PBEsol gives the Sr2OTe (010) surface (Cmcm) (14.6 Å thin film) a conduction band minimum below the vacuum level of 1.61 eV.